Calculated properties

| Formula | Symmetry | Method | Result |
|---|---|---|---|
| cubic ordered Hf₀.₅Ti₀.₅Mo₂ | F4̄3m | r2SCAN | average atomic basin volume of hafnium from Bader analysis 14.9 Å3; average atomic basin volume of titanium from Bader analysis 11.6 Å3; average atomic basin volume of molybdenum from Bader analysis 19.4 Å3 |
| monoclinic CsKMoO₄ | P2₁/m | HSE06 | calculated VBM–CBM gap 6.15 eV |
| monoclinic Y₄BiSb₂Se | P2/m | r2SCAN+rVV10 | mean Bader charge on yttrium atoms 1.73 e; mean Bader charge on bismuth atoms -1.73 e; mean Bader charge on antimony atoms -1.82 e; mean Bader charge on selenium atoms -1.54 e |
| orthorhombic Ti₃Ru₄Al | Pmmm | r2SCAN | average interband ε₂ between 800 and 2500 nm 13 |
| MgHfRh2 | P4/mmm | r2SCAN | density of states at the Fermi level with spin-orbit coupling 0.26 per eV per atom; E_coh (SOC) 5.45 eV atom⁻¹ |
| tetragonal TiIrGa₅ | P4/mmm | r2SCAN | nearest-neighbour Ir–Ga distance 2.51 Å; nearest-neighbour Ga–Ga distance 2.79 Å; nearest-neighbour Ti–Ga distance 2.79 Å |
| triclinic KHg₂ScCl₈ | P1̄ | r2SCAN+rVV10 | E_form -1.60 eV atom⁻¹ |
| orthorhombic TcI₂F₂ | Immm | r2SCAN+rVV10 | mean Bader charge on technetium atoms 1.44 e; mean Bader charge on iodine atoms -0.05 e; mean Bader charge on fluorine atoms -0.67 e |
| rhombohedral ordered Hg₀.₂Cd₀.₈Se | R3m | r2SCAN+rVV10 | m_e* in the ab plane 0.064 m_e; electron effective mass along c 0.078 m_e |
| BaPdIn2Si | I4mm | r2SCAN | lightness in the CIE L*a*b* color space 80; a* value -3; CIE b* 1; CIELAB chroma C* 3 |
| triclinic C₁₈H₁₈N₂ | P1̄ | r2SCAN+rVV10 shifted to the HSE06 gap | direct optical absorption onset E_onset at 1 μm⁻¹ 3.52 eV; calculated energy difference ΔE (absorption onset minus band gap) 0.08 eV; direct optical absorption onset E_onset at 10 μm⁻¹ 3.77 eV; absorption coefficient at 589 nm from direct transitions 0.00 per μm; photovoltaic efficiency limit of a 0.5 μm film from direct optical transitions 1.1 % |
| cubic NiCuP | F4̄3m | r2SCAN | σ_abs/V for a small spherical nanoparticle in water at λ = 400–700 nm 29 μm²/μm³; σ_abs/V for a small spherical nanoparticle in water at λ = 700–1350 nm 5.2 μm²/μm³ |